Calculated properties

Calculations on a B substitutional on Si neighboring a Si vacancy in 3C-carborundum (F-43m, #216) (3C polytype, charge -1, spin 1, about Cs symmetry, nucleus: C with 3 Si at 1.84 to 1.85 Å, 3.4 Å from the atom with the most spin, mean of 2 alike) with HSE (remark: the ground state is unsure; may be spin-contaminated) yield an isotropic ¹³C hyperfine coupling a of 56.6 MHz, an axial ¹³C hyperfine coupling b (A∥ = a + 2b) of 29.6 MHz, a net spin on the atom (in its Voronoi cell) of 0.693 electrons, a net s spin on the atom (in its PAW sphere) of 0.027 electrons and a net p spin on the atom (in its PAW sphere) of 0.338 electrons.
Calculations on a substitutional Ge dopant neighboring a substitutional N dopant in cubic C (carbon) (Fd-3m, #227) (charge 0, spin 1/2, about Cs symmetry, nucleus: C with 4 C at 1.54 to 1.55 Å, 2.52 Å from the atom with the most spin, mean of 2 alike) with DD-PBE0 on HSE06 geometries yield an isotropic ¹³C hyperfine coupling a of 11.9 MHz, an axial ¹³C hyperfine coupling b (A∥ = a + 2b) of 1.20 MHz and a net spin on the atom (in its Voronoi cell) of 0.009 electrons.